Simulation summary

gaseous CH3NH2, 10 Pa in 100 Pa of N2 by unimolecular rate theory on CCSD(T)//PBE0-D3(BJ) (remark: the same calculation in ωB97M-V missed its lab check on main-group rates) → log10 of an upper bound on the summed rates of all one-step unimolecular decomposition channels in s⁻¹ at 100 °C -32.3, log10 of an upper bound on the summed rates of all one-step unimolecular decomposition channels in s⁻¹ at 200 °C -22.4, log10 of an upper bound on the summed rates of all one-step unimolecular decomposition channels in s⁻¹ at 300 °C -15.9, log10 of an upper bound on the summed rates of all one-step unimolecular decomposition channels in s⁻¹ at 400 °C -11.5
V_O with added H near the a-SiO2/a-InGaZnO4 interface (model 2), 1.7 Å into the amorphous SiO2 from interface 1 by hybrid DFT (HSE06) (remark: one site in one model; includes a wider rearrangement of the stack; its depth differs with its charge; not checked against measurements) → binding energy of H relative to a free H atom (positive if bound), Fermi level at the CBM of amorphous InGaZnO4 2.92 eV
gas-phase reaction Mo(NEtMe)5 → MoH(NEtMe)4 + MeN=CHMe by transition-state theory on ωB97M-V//PBE0-D3(BJ) (remark: not checked against measurements) → log10 of the first-order rate coefficient at the high-pressure limit, in s⁻¹, at 200 °C -0.7, log10 of the first-order rate coefficient at the high-pressure limit, in s⁻¹, at 300 °C 1.7, log10 of the first-order rate coefficient at the high-pressure limit, in s⁻¹, at 400 °C 3.4
Co at the Σ5 (001) twist GB in fcc Cu, one solute atom per 0.64 nm² by DFT (r2SCAN) (remark: not checked against measurements) → surface binding energy of the solute relative to a substitutional site in bulk Cu, negative for binding, at the most stable site on either fracture surface 0.03 eV
amorphous In-Ga-Zn oxide (In:Ga:Zn = 1:2:1), O atom (bonded to 1 Ga and 3 Zn; 2.84 Å from the defect) at an O vacancy holding one H (charge -1; as H on metal; the missing O was bonded to 1 In, 1 Ga and 1 Zn; nearest metals In at 2.0 Å, Zn at 2.1 Å, Ga at 2.6 Å, Ga at 3.2 Å and Zn at 3.5 Å) by LAK on r2SCAN geometries (remark: such values missed their lab check; a learned potential made the glass; metals trap two of the electrons, and in HSE06 such forms are almost never as stable as charge +1; includes a lasting rearrangement of the glass) → ¹⁷O C_Q -1.08 MHz
CsCl-type LiTl, r2SCAN structure by PBEsol + Boltzmann transport with a constant mean free path (remark: the same calculation in r2SCAN missed its lab check) → ordinary Hall coefficient R0 in the weak-field limit at 295 K (negative for electron-like carriers) -0.139 ×10⁻¹⁰ m³/C
aqueous Si(OSiH3)2F-OSiH3 + H2O2 reaction (Si–O cleaved, etchant O–O bond preserved, SiO2 cluster model), 3 further explicit waters, etchant at 1 mol/L, associative path by ωB97M-V/SMD//B3LYP-D4 (remark: this method missed its lab check) → effective activation Gibbs energy at 25 °C (maximum rise above the lowest preceding minimum, reactants included) 80.2 kJ mol⁻¹, decadic logarithm of the Eyring–Polanyi rate per bond in s⁻¹ at 25 °C with etchant at 1 mol dm⁻³ -1.3, dilute-limit log k at 25 °C (k = second-order Eyring rate constant per bond in M⁻¹ s⁻¹) -1.3
the reaction Ru(C2H5)Cp(CO)2* → Ru(C2H5)Cp(CO)* + CO* on Ru(0001) precovered with 3.1 C2H5 per nm², 1.59 nm² cell by rev-vdW-DF2 (remark: the barrier may be too high, as the path starts above the reactants' lowest state) → Ru-C bond length in the transition state (breaking bond) 2.49 Å, magnitude of the imaginary vibrational wavenumber at the saddle point, slab kept rigid 136 cm-1, net QTAIM charge on the adsorbate in the transition state -0.88 e, ZPE(TS) − ZPE(reactant state) -0.05 eV
O_i in a-In-Ga-O (In:Ga = 1:2), at a site where it rests at charge 0 as a peroxide ion, with O bonded to Ga at 1.95 Å, In at 2.20 Å, and O bonded to Ga at 2.02 Å, In at 2.17 Å by DD-PBE0 (remark: a learned potential made the glass; not checked against measurements, and a related check on crystals missed; a single hole may be bound too weakly; one site in one model) → effective electron–electron correlation energy U -0.67 eV
pristine surface of amorphous InGaZnO4, Cl atom (bonded to Ga of the surface) of reacted SiCl4 (split into Cl3Si (on O and Zn) and Cl (on Ga)), coverage 0.86 per nm² by r2SCAN ΔSCF on r2SCAN+rVV10 geometries (remark: its lab check passed, but had no case like this; one small patch, and a learned potential made the glass; other products may be lower) → BE(Cl 2p3/2) relative to E_vac of the surface prior to adsorption (single-line experimental calibration) 204.65 eV
gaseous SiF2(NMe2), name: (dimethylamido)difluorosilicon by r2SCAN-D4//ωB97X-D3(BJ) (remark: not checked against measurements) → ionization energy without geometry relaxation 8.17 eV, AIE 7.23 eV, vertical EA 0.67 eV, EA_ad 1.54 eV, vertical photodetachment energy of the anion 2.42 eV
amorphous In-Ga-Zn-O (In:Ga:Zn = 1:1:4), O atom (bonded to 1 Ga and 3 Zn; 3.09 Å from the defect) at interstitial H (charge +1; as a hydroxyl; nearest metals Zn at 2.3 Å, Ga at 2.4 Å, Ga at 2.7 Å, Zn at 2.8 Å and Zn at 3.2 Å) by HSE06 on r2SCAN geometries (remark: such values missed their lab check; a learned potential made the glass; includes a lasting rearrangement of the glass) → ¹⁷O C_Q -2.68 MHz
intermetallic PtAl (P2_13, #198), self-supporting film (orientation (100), thickness 0.49 nm), 4 atomic layers, both faces Al/Pt-terminated and cut 0.92 Å above the next Al/Pt layer by RPBE on rescaled r2SCAN geometries → electronic density of states at the Fermi energy, N(EF) 0.388 states/(eV atom)
aqueous-phase hydrolytic cleavage of the Si–F bond of Si(OH)F2-F with H3O⁺ as the acid, 3 further explicit waters, etchant at 1 mol/L, associative path by ωB97M-V/SMD//B3LYP-D4 (remark: this method missed its lab check; probably too high, as the hydronium must stay beside the bond) → effective activation Gibbs energy at 25 °C (maximum rise above the lowest preceding minimum, reactants included) 76.8 kJ mol⁻¹, decadic logarithm of the Eyring–Polanyi rate per bond in s⁻¹ at 25 °C with etchant at 1 mol dm⁻³ -0.7, dilute-limit log k at 25 °C (k = second-order Eyring rate constant per bond in M⁻¹ s⁻¹) -0.7
monoclinic ZrO2 (P21/c), In on Zr's site, net spin 2 μB at charge +1 and 1 μB at charge 0 by HISS (remark: the same atoms are lower as another defect; such values missed their lab check) → luminescence band width at 0 K for capture of an electron by the defect with charge +1 0.56 eV
the reaction CH3C(O)CHC(CH2)O* → CH3C(O)CHCCH2* + O* on Mo(321) by r2SCAN+rVV10//rev-vdW-DF2 (remark: not checked against measurements) → surface reaction energy ΔE, each adsorbate in its own cell -1.29 eV
the reaction AlH(N(CH3)2)* → AlH* + N(CH3)2* on Al-terminated RuAl(100) by optB88-vdW//rev-vdW-DF2 (remark: the same calculation in rev-vdW-DF2 missed its lab check) → activation barrier relative to the adsorbed reactant 1.05 eV
gas-phase bond fission of IrCl2Br yielding IrClBr + Cl by PBE0-D3(BJ)//ωB97X-D3(BJ) (remark: not checked against measurements) → BDE(0 K) 2.63 eV
a shorted capacitor of polar (Pca21) Hf0.5Zr0.5O2 (111) between Ru(0001) electrodes, 6 cation planes thick, ordered alloy, hcp Ru strained to fit the film, abrupt single-domain model, polarization counted from cubic fluorite, with 1/2 O added for each outermost cation at its top interface, polarized toward the top interface by RPBE on r2SCAN+rVV10 geometries (remark: not checked against measurements; includes any change in the interface's reconstruction) → relative formation energy ΔEf (stoichiometric interface as zero, O2 reservoir at 0 K, uncorrected) -2.56 eV per O added
gaseous Ba(Me-amd)2, Me-amd: N,N'-dimethylacetamidinato by PBE0-D3(BJ) → magnitude of the dipole moment 0.24 D, orbital energy of the HOMO -5.09 eV, calculated E_gap (HOMO-LUMO) 4.45 eV, ZPE correction to the electronic energy 681.5 kJ mol⁻¹, standard-state entropy at 298 K 599 J/(mol K), harmonic ν̃ of the most intense IR band 1573 cm-1
Ni in place of one Si atom 3.1 Å below the Ni-terminated δ-Ni2Si(100) surface, axes b < a < c by rev-vdW-DF2 (remark: this method missed its lab check on pure metals; the clean slab may be magnetic) → E_f(Ni_Si) referenced to solid Si and FM bulk Ni 2.07 eV
polar dissociation of an isolated CuCl(N2) molecule to Cu(N2)⁺ and Cl⁻ by electron impact by PBE0-D3(BJ)//ωB97X-D3(BJ) (remark: not checked against measurements) → thermodynamic threshold (T = 0 K) 8.08 eV
Mo adatom on free-standing 1L 1H-MoSe2 with one top-face Se atom exchanged for O, at the transition state for passing through by r2SCAN+rVV10 → E_def of the sheet 2.59 eV
unfunctionalized TiN(100), ordered monolayer of the phosphonic acid C4H11O3P (R-PO(OH)2 → RPO3* + H2, R = butyl), 3.2 molecules per nm², 2 per cell by r2SCAN+rVV10 on rev-vdW-DF2 geometries (remark: not checked against measurements) → energy change per molecule on reaction of the gas with the uncoated surface (negative if energy is released) -3.73 eV, work function of the surface without the monolayer 2.79 eV
CH3CH(CH2)CH3 overlayer on RhAl(110) with both Al and Rh exposed, 1.01 nm² cell by optB88-vdW//rev-vdW-DF2 (remark: not checked against measurements; the surface itself rearranges; at best metastable in rev-vdW-DF2; a forced packing, past saturation) → E_form per adsorbate (mean, 7.9 nm⁻², reference states CH4(g), H2(g)) 4.77 eV
4H-SiC (P63mc), Mo on Si's site, in its lowest form at each charge by DFT (r2SCAN) (remark: not checked against measurements) → relaxation volume in charge state +2 with the Fermi level at the valence band maximum 5.5 Å^3, charge-state +2 relaxation volume, Fermi level pinned to the conduction band edge 6.2 Å^3, strain derivative of the defect formation energy, dE_f/dε, for biaxial tension in the (001) plane, q = +2, EF at the VBM -226 meV/%, slope of defect formation energy vs. tensile strain, uniaxial stress along [100], charge +2, Fermi level at the valence band edge -90 meV/%
neutral Lu atom interacting with a neutral Au atom in vacuum, lowest electronic state found, positive if the Au end is positive by scalar-relativistic r2SCAN → electric dipole moment μ(r = 1.6 Å) 1.00 D, electric dipole moment μ(r = 1.8 Å) 0.37 D, electric dipole moment μ(r = 2 Å) -0.07 D, electric dipole moment μ(r = 2.2 Å) -0.56 D
gas-phase reaction Mo(MeCp)(CO)(NO) + HOSiH2OSiH2OH → MoH(OSiH2OSiH2OH)(MeCp)(CO)(NO), second reactant: a molecular model of a pair of neighbouring silanols; surface modeled: silica by PW6B95-D3(BJ)//ωB97X-D3(BJ) (remark: not checked against measurements; a proton relay through the neighboring OH wasn't searched, and can be far lower) → enthalpic barrier at 298 K from infinitely separated reactants along the singlet reaction path -41.4 kJ mol⁻¹
B2 AuZn, r2SCAN structure by r2SCAN with spin–orbit coupling + Boltzmann transport with a constant mean free path (remark: the same calculation in r2SCAN missed its lab check; the lattice has imaginary phonons at 295 K in one or more functionals) → ordinary Hall coefficient R0 in the weak-field limit at 295 K (negative for electron-like carriers) 0.394 ×10⁻¹⁰ m³/C
aluminum antimonide (F-43m, #216), extrinsic-type stacking fault on the (111) plane by DFT (r2SCAN) (remark: not checked against measurements) → planar fault energy 27.0 mJ/m², unrelaxed fault energy 28.0 mJ/m²
gas-phase ligand exchange Mo(CH2CHCH2)Cp(CO)2 + Si2H6 → MoHCp(CO)2 + CH2CHCH2SiH2SiH3 by transition-state theory with Eckart tunneling on PW6B95-D3(BJ)//ωB97X-D3(BJ) (remark: not checked against measurements) → log₁₀[k∞(100 °C)/(cm³ molec⁻¹ s⁻¹)] -36.7, log₁₀[k∞(200 °C)/(cm³ molec⁻¹ s⁻¹)] -32.1, log₁₀[k∞(300 °C)/(cm³ molec⁻¹ s⁻¹)] -29.1, log₁₀[k∞(400 °C)/(cm³ molec⁻¹ s⁻¹)] -27.0
an isolated pair of neutral Mg and Rh atoms, lowest electronic state found, spin-unrestricted by scalar-relativistic ωB97M-V (remark: unlike r2SCAN's) → number of spin-up minus spin-down electrons with the atoms 0.6 Å apart 3